Calculated properties

Crystal & Symmetry & Functional & Remark & Result \\
\hline
BaAuI$_{3}$ & No. 129 & DFT-HSE06 & - & heat of formation -1.23 eV/atom \\
SiH$_{2}$S & No. 12 & r²SCAN+rVV10 & - & V/N 15.0 Å3/atom \\
C8H6O4S2 & P-1 & r²SCAN+D4 & - & theoretical density 1.79 g/cc; E$_{hull}$ (compound itself excluded from the hull) 176 meV per atom \\
SrNi$_{3}$O$_{6}$ & No. 12 & DFT-r2SCAN & the magnetic order is undecided & net magnetization 0.20 Bohr magnetons per atom \\
RbRuO$_{4}$ & No. 62 & DFT-r2SCAN & the magnetic order is undecided & largest atom-resolved magnetic moment 0.37 μ_B; saturation magnetic polarisation J$_{s}$ 0.00 T; energy advantage of parallel spin alignment over the best alternative arrangement -1 meV per magnetic atom \\
SbAs7 & R3 & r²SCAN+rVV10 & - & calculated direct band gap 0.74 eV \\
Ti2BrCl3 & Ima2 & r²SCAN+U+rVV10 & - & theoretical density 3.22 g/cc; E$_{hull}$ (compound itself excluded from the hull) 17 meV per atom \\
KCoF$_{5}$ & No. 83 & r²SCAN+U & - & theoretical density 3.13 g/cc \\